DFT results

With rev-vdW-DF2, we obtain for Ta((CH3)3CN)(N(CH3)2)N adsorbed on N-terminated ε-TaN(10-11) a d_min(Ta–N), adsorbate Ta to surface N of 2.18 Å, a shortest Ta(adsorbate)–Ta(surface) bond length of 2.79 Å, a d_min(C–Ta), adsorbate C to surface Ta of 2.76 Å, a d_min(H–Ta), adsorbate H to surface Ta of 2.19 Å, a d_min(N–Ta), adsorbate N to surface Ta of 2.06 Å and a longest C-C bond length in the adsorbate of 1.55 Å.